Formula & Space group & Case & Functional & Remark & Result \\
\hline
BiSbSTe$_2$ & - & atomically thin sheet & LDA & doubtful & ionization potential (IP) 6.29 eV \\
Ti2Zr2SiGe & Amm2 & 1 + 1 superlattice & PBEsol & - & computed E$_g$ 0.00 eV \\
orthorhombic PtMnTeSe & #51 & m/n superlattice, m = 1, n = 1 & PET-OMat-S (machine-learned potential) & not the ground state; doubtful: it relaxed to a cell whose proportions differ from the given one's by over 8% & Voigt–Reuss–Hill shear modulus 18.97 GPa; E$_{Hill}$ 47.93 GPa; frequency of the highest optical mode at Γ in the computed cell 235.3 cm⁻¹ \\
VTe2 & - & sheet, two layers, parallel, Te over a deeper Te & PBE+D3(BJ) & - & cell parameter a 3.529 Å; average distance from each atom to its closest neighbor 2.673 Å; vertical height h between the lowest and highest atoms 9.974 Å; vertical separation of the two layer centers 6.488 Å \\